According to PBEsol on r2SCAN geometries, Sn on Ni's site in amorphous Ni55W45 (mean over sites) (remark: not checked against measurements; a learned potential made the glass; only 1 site gave a value; sites were chosen for an easy hop of the host's atom) has a vacancy binding energy, Eb, with a neighbouring Ni vacancy (positive if attractive) of -0.36 eV.
At the RPBE on r2SCAN geometries level, Y substituting for Ni in amorphous Ni55W45 (mean value over the sites sampled) (remark: not checked against measurements; a learned potential made the glass; some hops differ from the host atom's; only 1 site gave a value; sites were chosen for an easy hop of the host's atom) shows a vacancy binding energy, Eb, with a neighbouring Ni vacancy (positive if attractive) of -0.27 eV.
According to PBEsol on r2SCAN geometries, La substituting for Ni in amorphous Ni50Zr50 (mean value over the sites sampled) (remark: not checked against measurements; a learned potential made the glass; some hops differ from the host atom's; only 2 sites gave a value; sites were chosen for an easy hop of the host's atom) has a vacancy binding energy, Eb, with a neighbouring Ni vacancy (positive if attractive) of 0.86 eV.
At the PBEsol on r2SCAN geometries level, Bi on Ni's site in amorphous Ni55W45 (mean over sites) (remark: not checked against measurements; a learned potential made the glass; only 1 site gave a value; sites were chosen for an easy hop of the host's atom) shows a vacancy binding energy, Eb, with a neighbouring Ni vacancy (positive if attractive) of -0.19 eV.
According to r2SCAN, Hf on Ni's site in amorphous Ni55W45 (mean over sites) (remark: not checked against measurements; a learned potential made the glass; some hops differ from the host atom's; only 2 sites gave a value; sites were chosen for an easy hop of the host's atom) has a vacancy binding energy, Eb, with a neighbouring Ni vacancy (positive if attractive) of 0.24 eV.
At the RPBE on r2SCAN geometries level, P substituting for Ni in amorphous Ni50Ta50 (mean value over the sites sampled) (remark: not checked against measurements; a learned potential made the glass; only 2 sites gave a value; sites were chosen for an easy hop of the host's atom) shows a vacancy binding energy, Eb, with a neighbouring Ni vacancy (positive if attractive) of 0.23 eV and an energy barrier for hopping into an adjacent Ni vacancy of 0.87 eV.